Calculated properties

Compound & System & Theory & Shortest bond from adsorbate Br to surface Mo [angstrom] \\
\hline
Br2 on clean Mo(110) & coverage 0.89 per nm², reacted: split into 2 × Br (on Mo), 1 Br-Br bond opened & RPBE & 2.66 \\